Computed values

Compound  System  Method  Remark  Reaction barrier measured from the adsorbed reactant [eV]
reaction Ru(C2H5)Cp(CO)* → RuCp(CO)* + C2H5* on Ru(10-15)  -  r2SCAN+rVV10//rev-vdW-DF2  the same calculation in rev-vdW-DF2 missed its lab check; the barrier may be far too high, as the path may not begin at the reactant's lowest pose  0.75
reaction SiO* → O* + Si* on Ru/Si-terminated CsCl-type RuSi(110)  -  r2SCAN+rVV10//rev-vdW-DF2  the same calculation in rev-vdW-DF2 missed its lab check; a pose that displaces a surface atom is lower  0.90
elementary step SiF2CH3* → SiFCH3* + F* over the silicon-terminated (021) facet of C49-phase TiSi2 (axis convention a < c < b)  -  RPBE//rev-vdW-DF2  -  0.83
dissociation of Ta(NH2)Cl4* into Ta(NH2)Cl3* and Cl* on N-terminated ε-TaN(10-11)  -  rev-vdW-DF2  this method missed its lab check; a bond is so stretched that an adsorbate may be little more than its pieces  0.07
the reaction MoCpCl* → Mo(Cp)* + Cl* on Mo(110)  -  optB88-vdW//rev-vdW-DF2  the same calculation in rev-vdW-DF2 missed its lab check  0.39
the reaction AlH(CH3)2* → AlH(CH3)* + CH3* on Al-terminated RuAl(100) precovered with 22.3 Ru per nm²  1.07 nm² cell  optB88-vdW//rev-vdW-DF2  the same calculation in rev-vdW-DF2 missed its lab check on clean surfaces' barriers; a bond is so stretched that an adsorbate may be little more than its pieces; the program warned about an electronic state; an adsorbed state may be short-lived; it may split as it lands; the barrier may be far too high, as the path may not begin at the reactant's lowest pose; the layer is metastable; further bonds break past the saddle  0.35
the reaction SiH2* → SiH* + H* on Ni/Si-terminated NiSi(111)  -  r2SCAN+rVV10//rev-vdW-DF2  the same calculation in rev-vdW-DF2 missed its lab check; the saddle has no imaginary mode on a rigid slab; the surface itself rearranges  0.25
the reaction HCOO* → CO2* + H* on Rh(211)  -  optB88-vdW//rev-vdW-DF2  the same calculation in rev-vdW-DF2 missed its lab check  1.18
the reaction SiClCH2CHCH2* → SiCH2CHCH2* + Cl* on Ni-terminated δ-Ni2Si(100) (axes b < a < c)  -  rev-vdW-DF2  this method missed its lab check  0.30
the reaction CH2OH* → HCHO* + H* on Al/Co-terminated CoAl(110)  -  optB88-vdW//rev-vdW-DF2  the same calculation in rev-vdW-DF2 missed its lab check  0.62
scission of chemisorbed SiCl into Cl and Si adatoms on Si-terminated NiSi2(111)  -  RPBE//rev-vdW-DF2  the barrier may be too low, as DFT didn't follow the whole path  0.43
the reaction CH3CO* → CH3* + CO* on Co(0001)  -  r2SCAN+rVV10//rev-vdW-DF2  the same calculation in rev-vdW-DF2 missed its lab check  0.91